First-principles data

Compound, Space group, Case, Method, Result
ordered Sn0.5Ge0.25Si0.25, "I-42d, No. 122", -, r2SCAN, gap slope with pressure 138 meV/GPa; calculated gap slope with log volume -8.17 eV; calculated least direct gap slope with log volume -8.17 eV; hydrostatic bulk modulus 59.3 GPa
Sr4AgIn3, "P4/mmm, No. 123", -, r2SCAN, permittivity at 633 nm (ε1) -7.5; permittivity at 633 nm (ε2) 8.9
Rh2FeSi, "P4/mmm, No. 123", -, r2SCAN, "electrons per atom (filled shells, Rh 4d) 8.4; band centre from the Fermi level (filled shells, Rh 4d) -3.39 eV; electrons per atom (filled shells, Fe 3d) 6.5; band centre from the Fermi level (filled shells, Fe 3d) -3.40 eV; electrons per atom (filled shells, Si 3p) 2.7; band centre from the Fermi level (filled shells, Si 3p) -5.49 eV"
C17H10N2O4, "P-1, No. 2", -, r2SCAN + spin-orbit coupling, valence spin splitting 0.00 meV; valence spin splitting coefficient α 0.00 eV Å; conduction spin splitting 0.00 meV; conduction spin splitting coefficient α 0.00 eV Å
Cs3In2I7, "I4/mmm, No. 139", -, r2SCAN+rVV10, mean Bader charge (Cs) 0.85 e; mean Bader charge (In) 0.91 e; mean Bader charge (I) -0.62 e
SrLaMgZn, F-43m, -, r2SCAN, "electrons per atom (filled shells, La 5d) 3.0; band centre from the Fermi level (filled shells, La 5d) -1.23 eV; electrons per atom (filled shells, La 4f) 0.1; band centre from the Fermi level (filled shells, La 4f) -0.57 eV; electrons per atom (filled shells, Zn 3d) 10; band centre from the Fermi level (filled shells, Zn 3d) -7.00 eV"
YZr, Cmcm, -, r2SCAN, states at the Fermi level per eV per atom of its element (Y 4d) 0.78; states at the Fermi level per eV per atom of its element (Zr 4d) 0.98
C10H14MnN4O8, P-1, -, r2SCAN+rVV10, mean Bader basin volume (Mn) 10.3 Å³; mean Bader basin volume (C) 8.9 Å³; mean Bader basin volume (O) 17.3 Å³; mean Bader basin volume (N) 12.6 Å³; mean Bader basin volume (H) 3.5 Å³
Gd3AcV4O16, "C222, No. 21", -, r2SCAN, volume 14.4 Å³ per atom
Gd2Al3Ge4, "Cmce, No. 64", 155Gd Mössbauer spectrum, r2SCAN, isomer shift against a source in SmPd3 (Gd) 0.61 mm/s; quadrupole coupling (Gd) 1.05 mm/s; field gradient Vzz (Gd) 2.40 ×10²¹ V/m²; field gradient's asymmetry (Gd) 0.76
ScZr14Ti, Amm2, -, r2SCAN, mean Bader charge (Sc) 1.22 e; mean Bader charge (Zr) -0.05 e; mean Bader charge (Ti) -0.56 e
Cs2(HF)(HF2)Cl, Fmm2, -, r2SCAN, electron mass (along c) 0.45 m_e; electron mass (along b) 0.48 m_e; electron mass (along a) 0.56 m_e